orthorhombic cesium sulfate (Pnma, orthorhombic) was studied in RPBE, where its calculated minimum vertical gap between the valence and conduction bands equals 4.69 eV. Within CAM-B3LYP, chalcopyrite copper indium sulfide (I-42d, tetragonal) (structure relaxed at the r²SCAN level) is found to have a calculated minimum vertical gap between the valence and conduction bands of 3.80 eV. When CuInS2 (I-42d) is measured, the band gap is 1.55 eV (chalcopyrite, direct).